LDA run on ZrNb5C6 (space group C2/m) finished: E_f = -0.7 eV per atom
r2SCAN run on Sc20Ti20BN30 (space group Cm), no spin finished: E_f = -1.8 eV per atom
r2SCAN+U run on NaMn6(P3O10)(P2O7)2 (space group P21/m) finished: E_f = -2.5 eV per atom
r2SCAN+rVV10 run on WTe3O12 (space group P-1) finished: E_f = -1.4 eV per atom
r2SCAN+rVV10 run on ordered CdTe0.25S0.75 (space group I-42m) finished: E_f = -0.7 eV per atom
r2SCAN+U+rVV10 run on ZrMoO4 (space group I41/amd) finished: E_f = -2.9 eV per atom
PBE0 run on Ca7MgZr8(BO3)16 (space group R-3), no spin finished: E_f = -3.0 eV per atom
r2SCAN run on Zr3NiO (space group Cmcm) finished: E_f = -1.4 eV per atom
PBEsol run on Y2In (space group P63/mmc) finished: E_f = -0.4 eV per atom
B3LYP run on Cu8Al7TiO16 (space group R-3m) finished: E_f = -2.4 eV per atom
r2SCAN run on Dy2PbN (space group P63/mmc) finished: E_f = -1.3 eV per atom
HSEsol run on Cu2Ga2Se3S (space group C2) finished: E_f = -0.7 eV per atom
r2SCAN run on Zr3H (space group P6322), no spin finished: E_f = -0.1 eV per atom
rev-vdW-DF2 run on TbAgTe2 (space group P-421m) finished: E_f = -0.9 eV per atom
r2SCAN run on ZnInGeAs3 (space group I-42d) finished: E_f = -0.3 eV per atom
r2SCAN run on Hf2Nb2C3 (space group C2/m) finished: E_f = -0.9 eV per atom
r2SCAN run on Zr4GaN2 (space group P63/mmc) finished: E_f = -1.3 eV per atom
r2SCAN run on Sc4In2O9 (space group P-3c1) finished: E_f = -3.1 eV per atom
r2SCAN run on Tb3PSe2 (space group Immm) finished: E_f = -2.1 eV per atom
HSE06+D3 run on La3In5O12 (space group Ia-3d) finished: E_f = -2.4 eV per atom
r2SCAN run on ZrWSi (space group Pnma) finished: E_f = -0.7 eV per atom
r2SCAN run on wurtzite gallium nitride (space group P63mc) finished: E_f = -0.6 eV per atom; vs experiment: formation enthalpy = -160 kJ/mol
r2SCAN run on Hf7Zr8ReO32 (space group I-42m) finished: E_f = -3.6 eV per atom
r2SCAN run on La3Pt4Zn7 (space group C2/m) finished: E_f = -0.8 eV per atom